First-principles data

Compound & Symmetry & Case & Functional & Result \\
\hline
Sc7Zr3 & C2/m & - & r2SCAN & average Bader volume of Sc 17.0 Å3; average Bader volume of Zr 40.8 Å3 \\
Rb$_{3}$NiO$_{2}$ & P4$_{2}$/mnm, tetragonal & - & r2SCAN + spin-orbit coupling & MAE per unit volume 0.36 MJ/m³; E$_{MCA}$ 0.32 meV per magnetic atom; spin magnetisation 0.08 T \\
RhZn3 & Pm-3m & - & r2SCAN & perceptual lightness L* 71; colour parameter a* 16; b* 15; C*$_{ab}$ 22 \\
SrCu$_{4}$SbP$_{2}$ & P4/mmm, tetragonal & 121Sb Mössbauer spectroscopy & r2SCAN & Sb Mössbauer isomer shift with respect to InSb 0.51 mm/s; nuclear quadrupole coupling constant of antimony 3.26 mm/s; electric field gradient (EFG) V$_{zz}$ at antimony nuclei -7.44 ×10²¹ V/m²; quadrupole asymmetry parameter for antimony 0.00 \\